DFT results

According to r²SCAN + spin-orbit coupling, p-type carriers in Mo₂S₆W [No. 156] (remark: The undoped crystal's own electrons and holes change the coefficient by 10 μV/K or more up to 10¹⁸ per cm³ at 900 K, and the second set's often at heavier doping and lower temperature too. Those values hang on the gap, and on giving electrons and holes the same relaxation time. r2SCAN usually makes a gap too narrow. HSE06 gives these bands a gap of 1.45 eV) has a thermopower at 300 K for a doping level of 1e+18 cm⁻³ of 460 uV/K, a thermopower at 300 K for a doping level of 1e+19 cm⁻³ of 265 uV/K, a thermopower at 300 K for a doping level of 1e+20 cm⁻³ of 94 uV/K and a thermopower at 300 K for a doping level of 1e+21 cm⁻³ of 28 uV/K.

At the r²SCAN + spin-orbit coupling level, p-type carriers in orthorhombic lanthanum gallate [No. 62] shows a thermopower at 300 K for a doping level of 1e+18 cm⁻³ of 767 uV/K, a thermopower at 300 K for a doping level of 1e+19 cm⁻³ of 569 uV/K, a thermopower at 300 K for a doping level of 1e+20 cm⁻³ of 373 uV/K and a thermopower at 300 K for a doping level of 1e+21 cm⁻³ of 189 uV/K.

At the HSE06 + spin-orbit coupling level, conduction-band electrons in half-Heusler FeSbTa shows a thermopower at 300 K for a doping level of 1e+18 cm⁻³ of -472 uV/K, a thermopower at 300 K for a doping level of 1e+19 cm⁻³ of -277 uV/K, a thermopower at 300 K for a doping level of 1e+20 cm⁻³ of -108 uV/K and a thermopower at 300 K for a doping level of 1e+21 cm⁻³ of -31 uV/K.

At the HSE06 + spin-orbit coupling level, conduction-band electrons in lithium hexafluorozirconate [No. 15] (remark: The electrons are so heavy that they may hop rather than move in bands, which the calculation assumes) shows a thermopower at 300 K for a doping level of 1e+18 cm⁻³ of -781 uV/K, a thermopower at 300 K for a doping level of 1e+19 cm⁻³ of -582 uV/K, a thermopower at 300 K for a doping level of 1e+20 cm⁻³ of -384 uV/K and a thermopower at 300 K for a doping level of 1e+21 cm⁻³ of -185 uV/K.